DFT results

Formula  Symmetry  System  Method  Remark  Surface energy per unit area [J/m^2]
Zr2Co3Al  P63/mmc  (10-12) facet  DFT-r2SCAN  -  2.01
K3ZnH5  I4/mcm  (112) facet  DFT-r2SCAN  perhaps lowered by a distortion  0.30
cinnabar HgTe  P3121  (11-20) surface  r2SCAN+rVV10  -  0.35
Si15O8N14  Pc  (110) facet  DFT-r2SCAN  -  2.11
alpha-WB  -  (110) facet  DFT-PBEsol  -  2.77
CsCuAu4  Cmmm  (221) facet  DFT-r2SCAN  -  0.57
K2SbOF5  Cm  (111) facet  r2SCAN+rVV10  -  0.34
Mn2FeRh4Sb  I4/mmm  (110) facet  DFT-r2SCAN  -  1.60
LiMnSe2  I-42d  (101) facet  DFT-r2SCAN  -  0.38
TiZn16Sn7Si8As32  P-4  (101) facet  DFT-r2SCAN  -  0.73
AcSCl  F-43m  (331) surface  r2SCAN+rVV10  -  0.61
PtZn3  I4/mmm  (114) facet  DFT-r2SCAN  -  1.01
CsNbTeO6  Imma  (013) facet  DFT-r2SCAN  may be polar  1.13
Ta5Zn  Cmmm  (001) facet  DFT-r2SCAN  -  2.49
Sc2Hf3Ge4  Pnma  (011) surface  DFT-r2SCAN  -  1.63
NbCu2Au15In2  Pm  (20-1) facet  DFT-r2SCAN  -  0.91
Ag3Hg2Zn2  I4/mmm  (105) surface  DFT-r2SCAN  -  0.73
SrLa2Al3O9  P-3m1  (11-21) facet  DFT-r2SCAN  -  1.32
Ti2Pt2PbSn  P-4m2  (001) surface  r2SCAN+rVV10  may be polar  2.00
ZrZn3  Pm-3m  (111) facet  DFT-r2SCAN  -  1.48
Ag23PbHgO4(PO4)7  P1  (01-1) facet  DFT-r2SCAN  may be polar  0.51
BaSnSb2  I4/mcm  (312) facet  r2SCAN+rVV10  -  0.61
CaTaN2  R-3m  (10-14) facet  r2SCAN+rVV10  -  1.24
R-Nb2O5  -  (311) facet  DFT-r2SCAN  -  0.61